We ran HSE06 hybrid DFT on ZnCoF6 [R-3] and found that its calculated least direct gap is 2.50 eV.
We ran HSE06 hybrid DFT on trigonal Ba<sub>3</sub>Bi<sub>2</sub>TeO<sub>9</sub> [P-3c1] and found that its calculated least direct gap is 3.23 eV.
When monoclinic strontium aluminum oxide (Sr<sub>3</sub>Al<sub>2</sub>O<sub>6</sub>) [P2<sub>1</sub>] is calculated with HSE06 hybrid DFT, the calculated least direct gap is 5.36 eV, the calculated band gap with spin-orbit coupling is 5.36 eV, the density is 3.97 g/cm³ and the energy above competing phases is 52 meV/atom. As measured, Sr3Al2O6 (Pa-3) has a band gap of 6.3 eV.
When orthorhombic PbBiO<sub>2</sub>I [Cmcm] is calculated with HSE06 hybrid DFT, the calculated least direct gap is 3.36 eV.
When orthorhombic Cu<sub>2</sub>SnTeS<sub>2</sub> [Imm2] is calculated with HSE06 hybrid DFT, the calculated least direct gap is 0.82 eV.
We ran HSE06 hybrid DFT on langbeinite-type Rb<sub>2</sub>Ca<sub>2</sub>Be<sub>3</sub>F<sub>12</sub> and found that its calculated least direct gap is 9.17 eV.
We ran HSEsol on tetragonal Ba<sub>4</sub>In<sub>2</sub>Te<sub>2</sub>S<sub>5</sub> [P4/mbm] and found that its calculated least direct gap is 2.94 eV, its calculated band gap with spin-orbit coupling is 2.74 eV, its density is 5.25 g/cm³ and its energy above competing phases is -17 meV/atom.
When orthorhombic calcium gallium sulfide (CaGa<sub>2</sub>S<sub>4</sub>) [Cccm] is calculated with HSE06 hybrid DFT, the calculated least direct gap is 3.93 eV. When CaGa2S4 (orthorhombic, Fddd) is measured, the band gap is 4.2 eV.
When orthorhombic sodium gold phosphide (Na<sub>2</sub>AuP) [Cmcm] is calculated with HSE06 hybrid DFT, the calculated least direct gap is 0.81 eV.
We ran HSE06 hybrid DFT on CsSmMnSe3 [Cmcm] (remark: 4f levels left out) and found that its calculated least direct gap is 2.95 eV.
We ran HSE06 hybrid DFT on monoclinic copper cadmium aluminum telluride (CuCdAlTe<sub>3</sub>) [Cc] and found that its calculated least direct gap is 1.74 eV, its density is 5.40 g/cm³ and its energy above competing phases is 15 meV/atom.
We ran HSE06 hybrid DFT on tetragonal silver cadmium aluminum telluride (AgCdAlTe<sub>3</sub>) [I-42d] and found that its calculated least direct gap is 1.79 eV.